Simulation summary

Calculations on LaNi2Si2 [I4/mmm] (r2SCAN structure) with r2SCAN+SOC + Boltzmann transport with a constant relaxation time (remark: the same calculation in r2SCAN missed its lab check on Hall coefficients for a constant mean free path) yield an ordinary low-field Hall coefficient RH for B ∥ a at 295 K (negative for electrons) of 1.89 ×10⁻¹⁰ m³/C, a normal Hall coefficient at 295 K in a weak magnetic field parallel to c (negative for n-type conduction) of -1.78 ×10⁻¹⁰ m³/C and an ordinary RH at 295 K (low-field limit, directional average, negative if electron-like) of 0.664 ×10⁻¹⁰ m³/C.
With optB88-vdW//rev-vdW-DF2, we obtain for the reaction Co(tmeda)Cl* → CoCl* + tmeda* on Co/Si-terminated CoSi(100) precovered with 15.4 Si per nm² (1.56 nm² cell, tmeda: tetramethylethylenediamine) (remark: the same calculation in rev-vdW-DF2 missed its lab check on clean surfaces' barriers; the surface itself rearranges; the layer rearranges into a higher form than its reference, and a lower one may exist; an adsorbed state may be short-lived; the saddle has no imaginary mode on a rigid slab; the layer is metastable; a lower path, on which other bonds change too, may exist; DFT didn't follow the whole path; the saddle is mainly another motion than the bond's breaking) a reverse activation barrier from the separately adsorbed products of 1.09 eV.
Calculations on the aqueous cleavage of the Si-O bond of Si(OSiH3)(OH)2-OH (a cluster model of SiO2) by HF with H3O⁺ (3 further explicit waters, etchant at 1 mol/L, its parts already together, associative path) with r2SCAN-D4/SMD//B3LYP-D4 (remark: this method missed its lab check) yield a ΔG‡(25 °C, largest rise from reactants or any earlier minimum) of 59.5 kJ mol⁻¹ and a log10 of the pseudo-first-order Eyring rate constant per bond in s⁻¹ at 25 °C and 1 mol/L preassociated etchant of 2.4.
With HSE06 hybrid DFT, we obtain for wurtzite ZnO with Al on 12.5% of the cation sites and compensating vacancies on 6.25% of the cation sites (stress-free, one quasi-random Zn39Al6O48 cell) (remark: not checked against measurements) a vL along c at constant D of 6.30 km/s.
With LC-ωPBE-D3(BJ)/SMD//B3LYP-D4 with no outer waters, we obtain for the aqueous half-reaction [AsO2(OH)2]⁻ + 2 H⁺ + 2 e⁻ ⇌ [AsO(OH)2]⁻ + H2O (remark: the same calculation in ωB97M-V/SMD missed its lab check; the method's mean absolute error on like measurements is 0.44 V) a standard reduction potential on the SHE scale of 0.27 V.
With PBE0-D3(BJ)//ωB97X-D3(BJ), we obtain for the electron-attachment-induced cleavage of vapor-phase SF3Br into neutral SF3 and the atomic bromine anion (remark: not checked against measurements) a 0 K thermochemical threshold energy of -1.47 eV.
Calculations on interstitial O in Al3Ti [I4/mmm] (D022 structure) with r2SCAN + defect scattering theory (remark: not checked against measurements) yield a direction-averaged residual resistivity per atomic percent in the dilute limit of 21.1 μΩ cm per at.%, an a-axis residual resistivity per atomic percent in the dilute limit of 17.6 μΩ cm per at.% and a c-axis residual resistivity per atomic percent in the dilute limit of 28.1 μΩ cm per at.%.
With r2SCAN meta-GGA, we obtain for a Ga atom (bonded to 4 O; 2.63 Å from the defect) at interstitial H (charge -1; as a hydroxyl; nearest metals Ga at 2.6 Å, Ga at 2.6 Å, In at 2.8 Å, Ga at 3.1 Å and Ga at 3.1 Å) in amorphous In-Ga mixed oxide with a molar In-to-Ga ratio of 1:5 (remark: not checked against measurements; a learned potential made the glass; metals trap two of the electrons, and in HSE06 such forms are almost never as stable as charge +1; without the cell's charged background, about 0.2 eV higher per unit of positive charge; with the core hole its sign may differ) an initial-state ΔBE(Ga 1s) vs. the Ga mean in the defect-free film of 0.27 eV and a Ga 1s BE shift (initial state only, same atom, defective minus pristine) of 0.26 eV.